First-principles data

At the DFT-r2SCAN level, rhombohedral SnP2S6 (space group R3) shows a bulk modulus K of 17 GPa.